Calculated properties

Within HSE06 hybrid DFT, ordered Sc0.25In0.25Al0.25Ga0.25N (Cm, no. 8) (remark: doubtful: the cell and its end members may not have kept one structure) is found to have a formation energy referenced to the Cm phases of ScInAl2N4 and ScInGa2N4 of 1.439 meV atom⁻¹.
ordered Ga1.5Al0.5NSb (Pmm2, no. 25) was studied in HSE06 hybrid DFT, where its calculated electronic band gap equals 0.00 eV.
Within PBEsol+DMFT, RhCu2Ga (P4/mmm, no. 123) (+1% uniaxial strain along [110]) is found to have a largest screened d-shell local moment in the paramagnetic phase of 0.034 μB, a maximum instantaneous local moment of a d shell of 1.121 μB and a m*/m_band of 1.055.
Within DFT (PBEsol), BaAgAsO4 (Cmcm, no. 63) is found to have a static dielectric constant of 10.6.
ordered Zr0.5Hf0.5Ga3 (P4/mmm, no. 123) was studied in DFT-LDA (remark: doubtful), where its electronic DOS in a window of about ±0.2 eV centered on the Fermi energy equals 0.456 states/eV per atom.
Within optB88-vdW, ordered GaTe0.5Se0.5 (P4mm, no. 99) is found to have an enthalpy of formation of -0.34 eV/atom.
BaPdGe3 (I4mm) (-2% uniaxial strain along [110]) was studied in optB88-vdW, where its volume per atom equals 22.5 Å³/atom.
In2GeS (R-3m, no. 166) (on the lattice of In2SiS) was studied in DFT (PBEsol) (remark: without LO-TO splitting), where its top zone-centre optical mode equals 182 1/cm.